Calculated properties

Formula  Space group  Case  Functional  Remark  Cell spin magnetic moment [μ_B]  Largest on-site spin moment [μ_B]
As5 Ga3 In3 Sb1  P3m1  neutral As vacancy (site 2 of 5), 48-atom simulation cell  r2SCAN  doubtful  0.494  0.052